| crystal | symmetry | case | theory | result |
|---|---|---|---|---|
| ScRhZn (021) | Cmcm | - | r2SCAN meta-GGA | workfunction 3.43 eV |
| Pb2SbI | R-3m | - | r2SCAN+rVV10 | modulus of rigidity 19 GPa; Young's modulus (Y) 49 GPa |
| HfTi5N5 | C2/m | - | DFT-LDA | average volume per atom 10.3 Å3/atom |
| YAu | Cmcm | - | r2SCAN meta-GGA | crystallographic density D_x 9.98 g cm⁻³; energy relative to competing phases -91 meV per atom; energy of cohesion 4.72 eV/atom; Fermi-level density of states 0.72 per eV per atom |
| Sr2Au6Zn3 | R-3c | neutral Zn vacancy, Zn-rich | r2SCAN meta-GGA | ΔE_f 0.98 eV |
| AgZn2AlO4 | Pmn21 | - | r2SCAN+rVV10 | average volume per atom 12.1 Å3/atom |
| zinc carbodiimide (ZnCN2) | R-3m | (01-12) surface | r2SCAN meta-GGA | surface energy per unit area 0.41 J m-2 |
| Hf2ZrC3 | P-3m1 | - | r2SCAN meta-GGA | E_form -1.05 eV/atom |